First-principles data

DFT-r2SCAN run on monoclinic (P21/c) HfO2 with Ce on 6.25% of the cation sites, clamped to the polar phase's (001) plane at 0% biaxial strain, in its own lowest orientation, one quasi-random Hf30Ce2O64 cell (remark: not checked against measurements) finished: energy relative to the polar Pca21 film = -37.1 meV per formula unit
LAK ΔSCF on r2SCAN geometries run on In-Ga-Zn oxide (amorphous, 1:3:2 metal atomic ratio), O atom (neighbours Ga at 1.83 Å (which has 4 O), Ga at 1.87 Å (4 O), In at 2.30 Å (6 O)), defect-free, quenched sample 3 (remark: not checked against measurements; a learned potential made the glass) finished: core-level O 1s binding-energy shift (relative to its element's mean in the defect-free film) = 0.10 eV
DFT-PBEsol run on β-silicon nitride in P63/m, No. 176, 2c (on the threefold axis) N site finished: distance from N to Si (the 3 nearest Si) = 1.73 Å, stretching force constant between N and Si (the 3 nearest Si) = 16.2 eV/Å²
DFT-HSE06 run on c-silicon, interstitial vanadium atom, net spin 3 μB at charge +2 and 4 μB at charge +1 (remark: this level is far from its measurements) finished: transition level above valence band (+2/+1) = 0.43 eV, transition level below conduction band (+2/+1) = 0.71 eV
r2SCAN+rVV10//rev-vdW-DF2 run on *CH3CO → *CH2CO + *H on CO*-precovered Ir(111), 7.8 CO* nm⁻², 1.03 nm² cell (remark: not checked against measurements; the layer rearranges into a higher form than its reference, and a lower one may exist) finished: reaction energy (each species adsorbed separately) = 0.62 eV
PBEsol + dilute-defect thermodynamics with r2SCAN vibrations run on AuAl in P21/m, No. 11, Al_{i}, Al-Al dumbbell on Al's site, oriented about ⟨010⟩, cell with β = 92° (remark: not checked against measurements) finished: log10 of the equilibrium concentration per lattice site at 400 °C (stoichiometric crystal) = -13.9, log10 of the equilibrium concentration per lattice site at 400 °C (0.2 at.% excess Al) = -11.9, log10 of the equilibrium concentration per lattice site at 400 °C (0.2 at.% excess Au) = -16.0
PBEsol on HSE06 geometries run on IGZO in P2/m, No. 10, Fe_{Ga}, Ga and Zn ordered in rows, charge 0, spin 5/2, about Cs symmetry, nucleus: In with 6 O at 2.15 to 2.21 Å, 3.62 Å from the atom with the most spin, mean of 2 alike finished: quadrupole coupling eQVzz/h of ¹¹⁵In = 147 MHz, net spin on the atom (in its Voronoi cell) = 0.004 electrons
ωB97M-V//PBE0-D3(BJ) run on gas-phase reaction ZnH(NMe2) → ZnH + NMe2 (remark: not checked against measurements) finished: bond dissociation enthalpy at 298 K = 289.9 kJ/mol, Gibbs energy of reaction at 298 K and 1 bar = 242 kJ/mol, Gibbs energy of reaction at 500 K and 1 bar = 210 kJ/mol, Gibbs energy of reaction at 700 K and 1 bar = 178 kJ/mol